Compound, Space group, Case, Method, Remark, κ_L along a in a single 100 nm grain [W m⁻¹ K⁻¹], Lattice contribution to the thermal conductivity along b within one grain of size 100 nm [W m⁻¹ K⁻¹], Phonon thermal conductivity in the c direction inside one 100 nm grain [W m⁻¹ K⁻¹]
LaNbO4, P2/c, at 600 K, DFT (r2SCAN), -, 2.5, 2.0, 2.6
Cu2 Ni1 O5 Si1, No. 12, 300 K, r2SCAN+U, -, 3.4, 2.8, 4.6
K2 Te2 Zn1, No. 72, 300 K, r2SCAN+rVV10, -, 0.65, 0.52, 1.3
lanthanum oxybromide (LaOBr), No. 129, 600 K, DFT (r2SCAN), -, 2.8, 2.8, 0.85
As2 K2 Si1, No. 72, 300 K, r2SCAN+rVV10, -, 0.94, 0.75, 2.4
Ba2HfO2S2, I4/mmm, at 300 K, DFT (r2SCAN), -, 3.3, 3.3, 0.89
CuBSe2, Pna21, at 600 K, DFT (r2SCAN), -, 1.9, 1.8, 2.1
ZrGeSe3S, Cmc21, at 600 K, r2SCAN+rVV10, -, 5.8, 0.39, 1.4
K3 Mo1 O7 P1, No. 12, 300 K, DFT (r2SCAN), -, 0.81, 0.71, 0.79
Hf1 O6 Sr4, No. 167, 600 K, DFT (r2SCAN), -, 1.4, 1.4, 1.9
CrPSe3S, C2/m, at 300 K, r2SCAN+rVV10, -, 4.8, 3.0, 0.73
orthorhombic barium disilicide, No. 62, 600 K, DFT (r2SCAN), -, 0.57, 0.68, 0.63
K1 Na1 S1, No. 62, 300 K, DFT (r2SCAN), -, 1.5, 2.0, 1.6
CaSnS2F, P4/nmm, at 300 K, r2SCAN+rVV10, "metallic, and in good metals electrons carry most of the heat; the lattice part leaves out scattering by electrons, so may be too high", 5.0, 5.0, 0.50
Ag1 Au1 O4 Y2, No. 187, 300 K, DFT (r2SCAN), -, 7.0, 7.0, 8.6
SrB2C2, I4/mcm, at 600 K, DFT (r2SCAN), -, 20, 20, 3.8
Li3RhH4, Cmcm, at 300 K, DFT (r2SCAN), -, 2.5, 3.1, 2.8
IrBiP, P21/c, at 300 K, DFT (r2SCAN), -, 8.4, 10, 8.6
Cl4 Sr1 Zn1, No. 88, 300 K, r2SCAN+rVV10, -, 1.3, 1.3, 1.0
Ca3ZnGe5O14, P321, at 300 K, DFT (r2SCAN), -, 1.3, 1.3, 1.7
Ag2 Al1 Ga1 S4, No. 82, 300 K, DFT (r2SCAN), -, 0.78, 0.78, 0.65
Ca1 O5 Te2, No. 14, 300 K, DFT (r2SCAN), -, 1.2, 0.95, 1.4
Ir1 O6 Sc2, No. 136, 300 K, DFT (r2SCAN), -, 8.0, 8.0, 6.9
barium gallate (BaGa₂O₄), No. 173, 300 K, DFT (r2SCAN), -, 0.95, 0.95, 1.3